Bi2InSbTe6, neutral Sb-on-Te antisite defect (next to 2 Bi and 1 Sb) in a sheet, 20 atoms/cell
functional: DFT (PBE)
thickness excluding van der Waals radii: 8.123 Å
mean radial displacement of the defect's first coordination shell (positive outward): -0.201 Å
max. displacement of host atoms: 0.893 Å

rhombohedral WSiC2(11-20) surface (No. 160), slab thickness = 7.7 Å
functional: DFT (PBEsol)
surface energy γ: 2.18 J m-2

HfO2 (Pca21), (100) surface, 5.2 Å film
functional: DFT (PBE)
remark: doubtful: it includes the strain energy of another functional's geometry
surface energy γ: 1.21 J m-2

rhombohedral Sb2Te3 (R-3m)
functional: HSE06 hybrid DFT
theoretical minimum direct band gap: 0.346 eV

tetragonal LaRu2Si2(100) surface (No. 139), slab thickness = 8.4 Å
functional: DFT (PBEsol)
mean density of states in a window of roughly ±0.2 eV centred on EF: 0.745 states/eV per atom

cubic Pd (No. 225), Fe substitutional, 1 of 27 replaced
functional: DFT (PBEsol)
remark: doubtful
mean density of states in a window of roughly ±0.4 eV centred on EF: 1.681 states/eV per atom

orthorhombic Ag2Cd(110) surface (No. 71), slab thickness = 9.8 Å
functional: vdW-DF-cx
work function φ: 4.56 eV

Al2GaP2As (Imm2), (010) surface, 5.9 Å film
functional: DFT (PBEsol)
surface energy γ: 1.05 J m-2